Compound, Space group, Method, Result
Ag2In3Sn, Fmm2, PET-OMat-S (machine-learned potential), GH 15.69 GPa; E_VRH 42.93 GPa; max. Γ phonon freq. (computed cell) 148.2 cm⁻¹; alloy formation enthalpy from the I4/mcm parent compounds AgIn2 and AgSn2 -17.04 meV per atom; polycrystalline Poisson's ratio ν (Hill average) 0.368; longitudinal acoustic velocity (polycrystalline average) 3.073 km/s
Pr2Fe3CuB4, No. 21, PET-OMat-S (machine-learned potential), "GH 71.73 GPa; E_VRH 179.5 GPa; polycrystalline Poisson's ratio ν (Hill average) 0.251; longitudinal acoustic velocity (polycrystalline average) 5.578 km/s; speed of sound (shear waves, polycrystal) 3.215 km/s; Debye temperature derived from elastic moduli 448.5 K"
InGa2NAs2, No. 8, PET-OMAD-S (machine-learned potential), "GH 39.44 GPa; E_VRH 101.5 GPa; polycrystalline Poisson's ratio ν (Hill average) 0.287; theoretical Vickers hardness (Hv, empirical model) 5.956 GPa; longitudinal acoustic velocity (polycrystalline average) 4.745 km/s; speed of sound (shear waves, polycrystal) 2.592 km/s"
CaMg2P2, P-3m1, PET-MAD-S 1.6 (machine-learned potential), GH 45.83 GPa; E_VRH 108.1 GPa; C11 124.8 GPa; C12 32.93 GPa; C13 25.29 GPa; C33 95.46 GPa